First-principles data

When a C atom (in C2H5Zn; bonded to 3 H and C) of the adsorbed product of the step O-H* + ZnEt2 → O-ZnEt* + C2H6 on OH-terminated m-HfO2(-111) (terminal OH: 2.3 nm⁻², bridging OH: 2.3 nm⁻²) (coverage 0.76 per nm²) is calculated with HSE06 ΔSCF on r2SCAN+rVV10 geometries (remark: not checked against measurements; the product may have lower forms), the core-level C 1s binding-energy shift (relative to C bonded to 3 H and C in gaseous ZnEt2) is -0.91 eV.
We ran RPBE on r2SCAN+rVV10 geometries on one Cr atom on unsupported monolayer hexagonal BN containing a Stone-Wales defect (remark: the same calculation in r2SCAN+rVV10 missed its lab check; the atom heals the defect; the highest hop lies on one face, not in the crossing) and found that its energy relative to the free atom (at the transition state for passing through) is 0.44 eV and its energy relative to an adatom on the pristine sheet (at the transition state for passing through) is 0.30 eV.
When the Pt-Pt pair (Pt on Ni's site) in NiSi (Pnma) (MnP type structure, 96-site supercell, 3.41 Å apart, on lattice sites 3.34 Å apart, sharing 2 host neighbours) is calculated with DFT (r2SCAN) (remark: not checked against measurements), the binding energy (positive if they attract) is -0.005 eV.
When gas-phase dissociative attachment (e + Ru(N2) → N2 + Ru⁻) is calculated with ωB97M-V//ωB97X-D3(BJ) (remark: not checked against measurements; an atom's spin-orbit lowering may be too small), the thermochemical threshold energy at 0 K is -0.37 eV.
We ran r2SCAN+rVV10 on one Kr atom in amorphous SiO2 of ordinary density, built by bond switching (at one cell's bottleneck, in a ring of 7 Si and 7 O atoms, centred 2.27 Å from the nearest atom of the undisturbed glass, closest contact Kr to O 2.65 Å, at the transition state) (remark: the glass is a bond-switching model) and found that its Bader charge of Kr is 0.02 e, its largest displacement of an atom of the glass is 0.45 Å and its strain energy of the glass is 0.52 eV.
We ran B2GP-PLYP-D3(BJ)//ωB97X-D3(BJ) on the gas-phase dissociation Zr(MeCp)(OMe) → Zr(OMe) + MeCp (remark: not checked against measurements; spin-contaminated) and found that its bond dissociation energy at 0 K is 4.60 eV.
We ran rev-vdW-DF2 on solid Cu(C7H11N2)2 (C7H11N2 has SMILES CC([NH-])=CC1=NCCC1) (molecular crystal, space group P-1, 2 formula units per primitive cell) (remark: this method missed its lab check on differences between like compounds; melting and decomposition are ignored; this method overstates metal-organics' vapor pressures, on average over tenfold; this functional's sublimation energies depend on the pseudopotentials) and found that its log10 of the vapor pressure in Pa (25 °C) is -5.9, its log10 of the vapor pressure in Pa (125 °C) is 0.2, its log10 of the vapor pressure in Pa (175 °C) is 2.2, its log10 of the vapor pressure in Pa (225 °C) is 3.8 and its sublimation temperature at a vapor pressure of 1 Torr is 447 K.
When Si-substituted Hf0.5Zr0.5O2 (monoclinic, P21/c) with a Si cation fraction of 6.25% (clamped to the polar phase's (111) plane at -2% biaxial strain, in its own lowest orientation, one quasi-random Hf15Zr15Si2O64 cell) is calculated with DFT (LDA) (remark: not checked against measurements; the monoclinic phase is strongly distorted), the energy relative to the polar Pca21 film is -14.9 meV per formula unit.
We ran harmonic transition-state theory on RPBE//rev-vdW-DF2 on the reaction cyclo[CCH2CH2CH(O)CHCH2CH2CH]* + O* → cyclo[CCH(O)CH2CH2CCHCH2CH2]* + OH* on Rh(211) and found that its log10 of the forward rate constant in s⁻¹ (200 °C, per site at unit coverages) is -6.3, its log10 of the forward rate constant in s⁻¹ (300 °C, per site at unit coverages) is -2.9, its log10 of the forward rate constant in s⁻¹ (400 °C, per site at unit coverages) is -0.5 and its log10 of the backward rate constant in s⁻¹ (300 °C, per site at unit coverages) is -1.3.
We ran r2SCAN-D4//ωB97X-D3(BJ) on the Mo(CO)3(NH3)⁻ + CO⁺ ion-pair channel of gas-phase Mo(CO)4(NH3) under electron impact (remark: not checked against measurements) and found that its thermochemical threshold energy at 0 K is 14.67 eV.
When an isolated pair of neutral Cl and Ba atoms (lowest electronic state found, relative to the separate atoms) is calculated with scalar-relativistic ωB97M-V (remark: not checked against measurements), the interaction energy (1.2 Å apart) is 83.84 eV, the interaction energy (1.3 Å apart) is 57.02 eV, the interaction energy (1.4 Å apart) is 38.76 eV, the interaction energy (1.5 Å apart) is 25.90 eV, the interaction energy (1.6 Å apart) is 16.89 eV and the interaction energy (1.8 Å apart) is 5.872 eV.
We ran DFT (r2SCAN) on H_i near the a-HfO2/a-InGaZn4O7 interface (6.4 Å into the amorphous InGaZn4O7 from interface 2, bonded to 1 O at charge +1, bonded to 1 Ga at charge -1) (remark: one site in one model; a metastable level in HSE06; the glass itself may hold the carrier; the same calculation in HSE06 missed its lab check) and found that its transition level above valence band of amorphous InGaZn4O7 (0/-1) is 0.87 eV.
We ran a mean-field microkinetic model on optB88-vdW//rev-vdW-DF2 (worse than guessing on published processes) on thermal ALD of CuAl2 on Al-terminated θ-CuAl2(001) from Cu(hfac)2, then Al(CH3CH(CH2)CH3)3 (doses: 10 Pa for 2 s then 100 Pa for 10 s, with 5 s purges, hfac: hexafluoroacetylacetonate) (remark: this model missed its lab check; the precursor already loosens a ligand as it lands; the model has no sink for the precursor's carbon, so any that stays limits growth; saturation is unsure, as dense layers rebuild the surface; no growth of CuAl2, with solid Al2O3 favoured; that may be false, as this functional puts deposition too far uphill; the co-reactant alone keeps depositing its own metal) and found that its net Al growth per cycle (100 °C) is 0.00 atoms/nm², its net Cu growth per cycle (100 °C) is 0.00 atoms/nm², its net Al growth per cycle (200 °C) is 0.00 atoms/nm² and its net Cu growth per cycle (200 °C) is 0.00 atoms/nm².
When the reaction Mo(CH3NCH2)(N(CH3)2)* → Mo(N(CH3)2)* + CH3NCH2* on Si-terminated tetragonal MoSi2(112) is calculated with harmonic transition-state theory on rev-vdW-DF2 (remark: this method missed its lab check on barriers), the log10 of the forward rate constant in s⁻¹ (200 °C) is 0.8, the log10 of the forward rate constant in s⁻¹ (300 °C) is 3.1, the log10 of the forward rate constant in s⁻¹ (400 °C) is 4.8 and the log10 of the backward rate constant in s⁻¹ (300 °C, per site at unit coverages) is 7.2.
When Cu at the coincidence interface of Al(111) with Al2-terminated α-Al2O3(0001) (one solute atom per 0.83 nm², matched at 3:1 surface cells, rotated by 30°, Al2O3 strained by 2.8% and 2.8%) is calculated with DFT-PBEsol (remark: the same calculation in r2SCAN missed its lab check; an idealized interface, with no sites tried inside the Al2O3; the interface's composition is only metastable; the fracture surfaces are metastable; the conductor would break within itself first), the Rice-Wang change in the work of separation per solute atom (negative if embrittling) (solute on the Al fracture surface) is 0.10 eV.
We ran LAK + Landauer transport on the L12 Al3Sc Σ5 (210)[001] symmetric tilt boundary with Si replacing Al (0.89 solute atoms per nm²) (remark: the same calculation in r2SCAN missed its lab check on pure metals' clean boundaries; may not be converged) and found that its specific resistance added to the clean boundary's is 0.080 fΩ m², its specific resistance is 1.64 fΩ m², its mean electron reflection probability is 48.5 % and its Landauer conductance per area is 0.2960 ×10¹⁵ S/m².